With DFT-r2SCAN, we obtain for missing O atom near the interface of amorphous HfO2 with amorphous In2O3 (interface 1, depth 4.1 Å into a-HfO2, first shell of 4 Hf, Fermi energy at the a-In2O3 VBM, molecular O2 as reference) (remark: one site in one model; the defect moves or rebonds away from this site; a lower structure may be missing; not checked against measurements) a formation energy of the defect with charge q = +2 of -0.32 eV.
With RPBE//rev-vdW-DF2, we obtain for NH2 adsorbed on Si-terminated tetragonal WSi2(112) precovered with 14.5 Si per nm² (1.24 nm² cell) (remark: the same calculation in rev-vdW-DF2 missed its lab check on clean surfaces; the search may have missed a lower arrangement of the layer) an E_form using NH3 gas and H2 gas as references of -0.59 eV and a change in adsorption energy relative to the clean surface (positive = weaker binding) of 0.18 eV.
Calculations on SiH2I adsorbed on a silicon-terminated TaSi2(10-12) slab precovered with 7.9 bromine atoms per nm² (slab cell with a surface area of 1.53 nm²) with r²SCAN+rVV10//rev-vdW-DF2 (remark: the same calculation in rev-vdW-DF2 missed its lab check on clean surfaces; the surface itself rearranges; the layer rearranges into a higher form than its reference, and a lower one may exist; an adsorbed state may be short-lived; the layer has a lower arrangement that the search missed; may include a further rebuilding of the surface) yield a formation energy w.r.t. SiH4(g) + HI(g) + H2(g) of -0.56 eV and a change in adsorption energy relative to the clean surface (positive = weaker binding) of 1.31 eV.
With rev-vdW-DF2, we obtain for atomic N adsorbed on Rh(111) precovered with 3.0 PF3 per nm² (1.01 nm² cell) (remark: this method missed its lab check on clean surfaces) an E_form using NH3 gas and H2 gas as references of 0.41 eV and a change in adsorption energy relative to the clean surface (positive = weaker binding) of 0.06 eV.
With DFT-HSE06, we obtain for oxygen vacancy (V_O) in the vicinity of the Al2O3/Si(001) interface (1.0 Å into the amorphous Al2O3 from interface 2, the lower (001) face of Si against Al2O3, at a site bonded to 2 Al + 1 Si, Fermi level at the VBM of Si, against O2 molecules) (remark: one site in one model; a lower structure may be missing; not checked against measurements) a formation energy of the defect with charge q = +2 of 5.28 eV.
With DFT-r2SCAN, we obtain for H interstitial close to the Si(001)/Si4O5N2 interface (interface 1, 0.0 Å deep in a-Si4O5N2, charge +1 with 1 Si neighbours, charge -1 with 1 Si neighbours, Fermi energy at the silicon valence-band top, H2-molecule reservoir) (remark: one site in one model; includes a wider rearrangement of the stack; not converged with the cell's size; not checked against measurements) a formation energy of the defect with charge q = -1 of 0.62 eV.
With r²SCAN+rVV10//rev-vdW-DF2, we obtain for an adsorbed H atom on the mixed Ni–Si termination of NiSi(111) in the presence of preadsorbed I (6.0 atoms nm⁻²) (slab cell with a surface area of 1.16 nm²) (remark: the same calculation in rev-vdW-DF2 missed its lab check on clean surfaces) a formation energy relative to H2(g) of -0.27 eV and a change in adsorption energy relative to the clean surface (positive = weaker binding) of 0.47 eV.
Calculations on CCCC(CF2)O adsorbate on Al/Cu-terminated θ-phase CuAl2(101) with RPBE//rev-vdW-DF2 (remark: the same calculation in rev-vdW-DF2 missed its lab check; the surface itself rearranges) yield a formation energy relative to CH4(g), H2O(g), HF(g) and H2(g) of 10.97 eV.
Calculations on C2H5 adsorbed on Mo(110) precovered with 3.6 PF3 per nm² (1.12 nm² cell) with rev-vdW-DF2 (remark: this method missed its lab check on clean surfaces) yield an E_form using CH4 gas and H2 gas as references of 0.20 eV and a change in adsorption energy relative to the clean surface (positive = weaker binding) of -0.20 eV.
Calculations on interstitial oxygen in amorphous indium gallium zinc oxide (In:Ga:Zn = 5:1:6) (at a site where it rests at charge 0 as a peroxide ion, with O bonded to In at 2.17 Å, Zn at 2.21 Å, In at 2.55 Å, and O bonded to In at 2.13 Å, In at 2.38 Å, In at 2.41 Å, Fermi level at the conduction band minimum, against ½O2) with HISS (remark: a learned potential made the glass; not checked against measurements, and a related check on crystals missed; one site in one model) yield a formation energy at charge -2 of -1.72 eV.
Calculations on N replacing O near the interface of an amorphous HfO2 layer on amorphous InGaZn4O7 (2.8 Å into the amorphous HfO2 from interface 2, at a site bonded to 3 Hf + 1 Zn, Fermi level at the VBM of amorphous InGaZn4O7, against N2 molecules and O2 molecules) with DFT-HSE06 (remark: one site in one model; includes a wider rearrangement of the stack; not checked against measurements) yield a formation energy of the defect with charge q = +3 of -0.84 eV and a formation energy of the defect with charge q = +2 of 0.69 eV.
With optB88-vdW//rev-vdW-DF2, we obtain for OH* on hfac-precovered Ir(211) (1.6 hfac/nm²) (1.82 nm² cell, hfac: hexafluoroacetylacetonate) (remark: the same calculation in rev-vdW-DF2 missed its lab check on clean surfaces) an E_form using H2O gas and H2 gas as references of -0.69 eV.
Calculations on a Ge vacancy near the interface of GeO2 on Ge(001) (5.1 Å into the Ge from interface 1, at a site bonded to 4 Ge, Fermi level at the VBM of Ge, against Ge) with DFT-r2SCAN (remark: one site in one model; not converged with the cell's size; not checked against measurements) yield a formation energy of the defect with charge q = 0 of 2.62 eV, a formation energy of the defect with charge q = -1 of 2.57 eV, a formation energy of the defect with charge q = -2 of 2.64 eV and a formation energy of the defect with charge q = -3 of 3.23 eV.
Calculations on CH3NC(CH3)O/Co(0001) with optB88-vdW//rev-vdW-DF2 (remark: the same calculation in rev-vdW-DF2 missed its lab check) yield a formation energy relative to CH4(g), NH3(g), H2O(g) and H2(g) of 2.06 eV.
Calculations on interstitial O near the interface of amorphous Al2O3 on amorphous InGaZnO4 (1.5 Å into the amorphous InGaZnO4 from interface 2, bonded to 1 Al + 1 O at charge 0, bonded to 1 Al + 2 In at charge -2, Fermi level at the VBM of amorphous InGaZnO4, against O2 molecules) with HISS (remark: one site in one model; not checked against measurements) yield a formation energy of the defect with charge q = 0 of 1.26 eV.
With HISS, we obtain for H interstitial close to the Si(001)/HfSiO4 interface (7.6 Å into the amorphous HfSiO4 from interface 2, the lower (001) face of Si against HfSiO4, bonded to 1 O at charge +1, bonded to 1 Si at charge -1, Fermi level at the VBM of Si, against H2 molecules) (remark: one site in one model; not checked against measurements) a formation energy of the defect with charge q = +1 of 0.20 eV and a formation energy of the defect with charge q = -1 of 1.43 eV.
Calculations on CH3CH2CH2CH adsorbed on Mo/Si-terminated tetragonal MoSi2(110) with r²SCAN+rVV10//rev-vdW-DF2 (remark: the same calculation in rev-vdW-DF2 missed its lab check) yield an E_form using CH4 gas and H2 gas as references of 2.38 eV.
With DFT-HSE06, we obtain for P on Si's site near the interface of SiO2 on Si(001) (model 3) (1.5 Å into the amorphous SiO2 from interface 2, at a site bonded to 4 O, Fermi level at the VBM of Si, against black P and Si) (remark: one site in one model; includes a wider rearrangement of the stack; not checked against measurements) a formation energy of the defect with charge q = 0 of 4.34 eV.
Calculations on atomic H adsorbed on Si-terminated CoSi2(111) precovered with 2.7 (Cp) per nm² (slab cell with a surface area of 1.49 nm²) with r²SCAN+rVV10//rev-vdW-DF2 (remark: the same calculation in rev-vdW-DF2 missed its lab check on clean surfaces; the search may have missed a lower arrangement of the layer) yield a formation energy relative to H2(g) of -0.52 eV.
Calculations on Zn replacing Al near the interface of an amorphous Al2O3 layer on amorphous InGa3Zn2O8 (1.3 Å into the amorphous Al2O3 from interface 2, at a site bonded to 4 O, Fermi level at the VBM of amorphous InGa3Zn2O8, against hcp Zn and fcc Al) with DFT-HSE06 (remark: one site in one model; a hybrid's energy for a metal is a doubtful reference; not checked against measurements) yield a formation energy of the defect with charge q = +1 of 5.25 eV and a formation energy of the defect with charge q = -1 of 7.14 eV.
With DFT-HSE06, we obtain for C on Si's site near the interface of nitrided SiO2 on 4H-SiC(11-20) (2.3 Å into the 4H-SiC from interface 1, at a site bonded to 3 C + 1 N, Fermi level at the VBM of 4H-SiC, against graphite and Si) (remark: one site in one model; not checked against measurements) a formation energy of the defect with charge q = +1 of 4.65 eV, a formation energy of the defect with charge q = 0 of 4.36 eV, a formation energy of the defect with charge q = -1 of 7.80 eV and a formation energy of the defect with charge q = -2 of 11.16 eV.
With r²SCAN+rVV10, we obtain for an O monovacancy near the interface of SnO(001) capped with amorphous Al2O3 (in a-Al2O3, 1.5 Å from interface 2, site bonded to 3 Al, EF at the SnO VBM, referenced to molecular O2) (remark: one site in one model; not checked against measurements) a formation energy of the defect with charge q = +1 of 7.21 eV and a formation energy of the defect with charge q = 0 of 6.68 eV.
Calculations on atomic Al adsorbed on Al/Rh-terminated RhAl(110) precovered with 4.9 AlCl per nm² (slab cell with a surface area of 1.01 nm²) with RPBE//rev-vdW-DF2 (remark: the same calculation in rev-vdW-DF2 missed its lab check on clean surfaces) yield a formation energy against Al(s) of 0.07 eV and a change in adsorption energy relative to the clean surface (positive = weaker binding) of 0.43 eV.
Calculations on oxygen interstitial close to the amorphous La2O3/amorphous SiO2 interface (3.2 Å into amorphous La2O3 from interface 1, bonded to 4 La + 1 O at charge +2 and to 4 La at charge -2, EF at the VBM of amorphous La2O3, vs O2 molecules) with DFT-r2SCAN (remark: one site in one model; includes a wider rearrangement of the stack; the defect moves or rebonds away from this site; not converged with the cell's size; its depth differs with its charge; not checked against measurements) yield a formation energy of the defect with charge q = -2 of 1.29 eV.